Computed values

* PbHgF₄ (I4/mcm, #140): DFT (r2SCAN) mean atomic volume 16 A^3/atom
* KAc(CN2)2 (I422): r2SCAN shifted to the HSE06 gap long-wavelength refractive index 1.97, ε∞ 3.88, n(589 nm) 2.01, long-wavelength birefringence 0.270, birefringence Δn at 589 nm 0.297, Abbe number Vd 31
* Pt2AuIn (I4/mmm): DFT (r2SCAN) maximum ρλ over the transport axes 15.9 ×10⁻¹⁶ Ω m²
* Mg₂Rh₅Si₃ (Cmc2₁, #36): DFT (r2SCAN) heat of formation -0.8 eV per atom
* SrY₃Ir (P2₁/m, #11): DFT (r2SCAN) net spin moment 0.0 μB per atom
* Tl3U2TiSe6 (C2/m): r2SCAN+rVV10 μ_0M_s 0.25 T, spin polarization ratio at the Fermi level 100 %
* Fe₃Co₅ (P4/mmm, #123): DFT (r2SCAN) average net Bader charge per Fe atom 0.26 e, average net Bader charge per Co atom -0.16 e
* CaBO₂(OH) (P2₁/c, #14): r2SCAN shifted to the HSE06 gap long-wavelength refractive index 1.62, ε∞ 2.62, n(589 nm) 1.63, long-wavelength birefringence 0.081, birefringence Δn at 589 nm 0.083, Abbe number Vd 70 [lab value: refractive index = 1.658 (sibirskite, at 589 nm, greatest principal value)]
* Nb6NiIr (Pm-3): DFT (r2SCAN) heat of formation -0.3 eV per atom
* InSbF₄ (P2₁/c, #14): r2SCAN+rVV10 calculated volume deformation potential of the minimum direct band gap 0.54 eV, K 15.7 GPa
* RaCa2(CO3)2F2 (Cmcm): DFT (r2SCAN) density of states effective mass for electrons 2.0 m0, Nc at room temperature 7.3e+19 cm⁻³, spacing of the two lowest CBs 0.34 eV, hole mass 4.4 m0, density of states effective mass of holes 6.2 m0, VB effective density of states at room temperature 3.8e+20 cm⁻³
* SrIr6In12 (R-3m): DFT (r2SCAN) strontium electric field gradient (Vzz) -2.17 ×10²¹ V/m², EFG asymmetry parameter η at the Sr site 0.00, abs(CQ) for Sr 16.0 MHz, highest zero-field quadrupole resonance frequency of the Sr nuclei 2.66 MHz